{"formula": "non-crystalline SiO2 with 4.1 surface OH groups per square nanometer", "case": "reaction OH* + OctPO3H2 → C8H18O3P* + H2O (OctPO3H2 = octylphosphonic acid), 2.90 nm² supercell, gas pressure 10 Pa", "xc": "transition-state theory on HSE06-D3(BJ)//r2SCAN+rVV10", "remark": "r2SCAN+rVV10 missed its lab check on sticking probabilities; one patch of a glass that a learned potential made; the slab has a lower form; with estimated vibrations", "log10 of the net rate per site in s⁻¹ at 150 °C, for this reaction in the absence of competing ones": -0.9, "log10 of the net rate per site in s⁻¹ at 250 °C, for this reaction in the absence of competing ones": 1.5, "log10 of the net rate per site in s⁻¹ at 350 °C, for this reaction in the absence of competing ones": 1.0, "log10 of the net rate per site in s⁻¹ at 450 °C, for this reaction in the absence of competing ones": 0.1}
{"formula": "TiN(100) (clean surface)", "case": "reaction [C4H4N]* + MoO2Cl2 → Cl* + [C4H4N]MoO2Cl* at a full inhibitor layer of pyrrole (bound by pyrrole → C4H4N* + ½ H2; 3.9 per nm²), 1.78 nm² supercell, gas pressure 10 Pa", "xc": "transition-state theory on r2SCAN+rVV10", "remark": "not checked against measurements; its electronic state is in doubt; other bonds change too; the product can fall back, so it assumes a further step that takes 1 s; with estimated vibrations", "log10 of the net rate per site in s⁻¹ at 250 °C, for this reaction in the absence of competing ones": -4.6, "log10 of the net rate per site in s⁻¹ at 400 °C, for this reaction in the absence of competing ones": -3.6, "log10 of the net rate per site in s⁻¹ at 550 °C, for this reaction in the absence of competing ones": -3.7}
{"formula": "non-crystalline Al2O3 with 7.2 surface OH groups per square nanometer", "case": "reaction O-H* + MoCl5 → O-MoCl4* + HCl at a full inhibitor layer of acetylacetone (enol) (bound by Hacac + OH* → C5H7O2* + H2O; 3.6 per nm²), 1.11 nm² supercell, gas pressure 10 Pa", "xc": "transition-state theory on HSE06-D3(BJ)//r2SCAN+rVV10", "remark": "not checked against measurements; a surface atom is drawn up, over an unknown barrier; an unconfirmed saddle; one patch of a glass that a learned potential made; the adsorbed precursor is ionized, so this holds only at about one per cell; the slab has a lower form; with estimated vibrations", "log10 of the net rate per site in s⁻¹ at 250 °C, for this reaction in the absence of competing ones": -13.4, "log10 of the net rate per site in s⁻¹ at 400 °C, for this reaction in the absence of competing ones": -11.0, "log10 of the net rate per site in s⁻¹ at 550 °C, for this reaction in the absence of competing ones": -9.4}
{"formula": "clean (110) facet of Mo", "case": "reaction MoO2Cl2 → MoO2Cl* + Cl* at a full inhibitor layer of methoxytrimethylsilane (bound by SiMe3(OMe) → SiC4H11O* + ½ H2; 2.6 per nm²), less one molecule per cell,, 1.54 nm² supercell, gas pressure 10 Pa", "xc": "transition-state theory on optB88-vdW//r2SCAN+rVV10", "remark": "not checked against measurements; the product can fall back, so it assumes a further step that takes 1 s; with estimated vibrations", "log10 of the net rate per site in s⁻¹ at 250 °C, for this reaction in the absence of competing ones": -0.5, "log10 of the net rate per site in s⁻¹ at 400 °C, for this reaction in the absence of competing ones": -0.4, "log10 of the net rate per site in s⁻¹ at 550 °C, for this reaction in the absence of competing ones": -0.3}
{"formula": "amorphous Si3N4 surface with 4.3 NH2 nm⁻² and 4.3 NH nm⁻²", "case": "reaction N-H* + Mo(NtBu)2(NMe2)2 → N-Mo(NtBu)2(NMe2)* + HNMe2 (Mo(NtBu)2(NMe2)2 = bis(tert-butylimido)bis(dimethylamido)molybdenum), 2.33 nm² supercell, gas pressure 10 Pa", "xc": "transition-state theory on optB88-vdW//r2SCAN+rVV10", "remark": "r2SCAN+rVV10 missed its lab check on sticking probabilities; its edge-sharing tetrahedra may be unusually reactive; one patch of a glass that a learned potential made; the slab has a lower form", "log10 of the net rate per site in s⁻¹ at 150 °C, for this reaction in the absence of competing ones": 1.2, "log10 of the net rate per site in s⁻¹ at 250 °C, for this reaction in the absence of competing ones": 0.1, "log10 of the net rate per site in s⁻¹ at 350 °C, for this reaction in the absence of competing ones": -0.8, "log10 of the net rate per site in s⁻¹ at 450 °C, for this reaction in the absence of competing ones": -1.3}
{"formula": "amorphous HfO2 with 6.7 OH per nm²", "case": "reaction O-H* + Hf(MeCp)2Me2 → O-Hf(MeCp)Me2* + MeCpH (Hf(MeCp)2Me2 = dimethylbis(methylcyclopentadienyl)hafnium) at a full inhibitor layer of bis(dimethylamino)dimethylsilane (bound by SiMe2(NMe2)2 + H* → SiC4H12N* + C2H7N; 1.7 per nm²), less one molecule per cell,, 1.19 nm² cell, gas at 10 Pa", "xc": "transition-state theory on rev-vdW-DF2//r2SCAN+rVV10", "remark": "not checked against measurements; a surface atom is drawn up, over an unknown barrier; an unconfirmed saddle; one patch of a glass that a learned potential made; with estimated vibrations", "log10 of the net rate per site in s⁻¹ at 150 °C, for this reaction in the absence of competing ones": -16.4, "log10 of the net rate per site in s⁻¹ at 250 °C, for this reaction in the absence of competing ones": -13.8, "log10 of the net rate per site in s⁻¹ at 350 °C, for this reaction in the absence of competing ones": -12.0}
{"formula": "Si(100)-(2×1), with one H on each dimer atom", "case": "reaction Si-H* + Hf(MeCp)2Me2 → Si-Hf(MeCp)2Me* + CH4 (Hf(MeCp)2Me2 = dimethylbis(methylcyclopentadienyl)hafnium), 1.18 nm² cell, gas at 10 Pa", "xc": "transition-state theory on optB88-vdW//r2SCAN+rVV10", "remark": "r2SCAN+rVV10 missed its lab check on sticking probabilities; crowded by its periodic images", "log10 of the net rate per site in s⁻¹ at 150 °C, for this reaction in the absence of competing ones": -6.0, "log10 of the net rate per site in s⁻¹ at 250 °C, for this reaction in the absence of competing ones": -5.2, "log10 of the net rate per site in s⁻¹ at 350 °C, for this reaction in the absence of competing ones": -4.7, "log10 of the net rate per site in s⁻¹ at 450 °C, for this reaction in the absence of competing ones": -4.3}
{"formula": "clean (0001) facet of Ru", "case": "reaction [C6H17N2Si]* + Ru(dmbd)(CO)3 → [C6H17N2Si]Ru(dmbd)(CO)2* + CO (Ru(dmbd)(CO)3 = tricarbonyl(2,3-dimethylbutadiene)ruthenium) at a full inhibitor layer of bis(dimethylamino)dimethylsilane (bound by SiMe2(NMe2)2 → SiC6H17N2* + ½ H2; 1.9 per nm²), 1.57 nm² supercell, gas pressure 10 Pa", "xc": "transition-state theory on rev-vdW-DF2//r2SCAN+rVV10", "remark": "not checked against measurements; an unconfirmed saddle; with estimated vibrations", "log10 of the net rate per site in s⁻¹ at 150 °C, for this reaction in the absence of competing ones": -17.2, "log10 of the net rate per site in s⁻¹ at 250 °C, for this reaction in the absence of competing ones": -14.5, "log10 of the net rate per site in s⁻¹ at 350 °C, for this reaction in the absence of competing ones": -12.6}